DFT results

OH-terminated α-cristobalite SiO2(101) with 4.9 single Si-OH groups per nm², band of the bend of OH bonded to Si (mixed with the Si-O stretch of OH bonded to Si; motion of the slab's own bonds; 5 modes per cell) at the reacting site after the step O-SiMe3* + BCl3 → O-BCl2* + SiMe3Cl (earlier: SiMe3(NMe2) binds at O-H and loses NMe2 as HNMe2), 1.6 nm² cell / DFT-PBEsol (remark: not checked against measurements; the product may have lower forms; rough, from few k-points) / infrared intensity (per cell, summed over both in-plane directions): 1100 km/mol